Simulation summary

Within rev-vdW-DF2, HCHO on CH2CHCH2-precovered Mo(110) (2.7 CH2CHCH2/nm²) (slab area 1.12 × 10⁻¹⁴ cm² per cell) is found to have a d(C_ads–Mo_surf), shortest of 2.31 Å, a d(H_ads–Mo_surf), shortest of 2.05 Å, a d(O_ads–Mo_surf), shortest of 2.10 Å, a r_max(C–H), adsorbate-internal bonds of 1.16 Å and a C–O bond length in the adsorbate of 1.43 Å.